Calculated properties

| formula | system | method | result |
|---|---|---|---|
| solid Fe(C4H6)(CO)3 (C4H6 has SMILES C=CC=C) | molecular crystal, space group P212121 | rev-vdW-DF2 | mean Fe-C bond length 1.951 Å; shortest intermolecular O-H contact 2.40 Å; shortest intermolecular C-H contact 2.87 Å; shortest intermolecular C-C contact 3.51 Å; shortest intermolecular Fe-C contact 4.25 Å |
| solid Fe(C5H4SiMe3)2 (C5H4SiMe3 has SMILES C[Si](C)(C)c1cc[cH-]c1) | molecular crystal, space group P21/c, 2 formula units per primitive cell | rev-vdW-DF2 | mean Fe-C bond length 2.046 Å; shortest intermolecular H-H contact 2.29 Å; shortest intermolecular C-H contact 2.89 Å; shortest intermolecular C-C contact 3.61 Å |